Computed values

At the r²SCAN+U+rVV10 level, KCuRhBr6 [C2, No. 5] shows a Br 4p orbital occupancy per atom of 5.4 and a normalized first moment of the occupied Br 4p projected density of states about the VBM of -2.28 eV.
According to r²SCAN+rVV10, C12H24CoN18O10 [P-1, No. 2] has an EFG Vzz (Co) of -16.7 ×10²¹ V/m², a ηQ(Co) of 0.05, a Co NQCC (absolute value) of 169 MHz and a highest zero-field quadrupole resonance frequency of the Co nuclei of 36.2 MHz.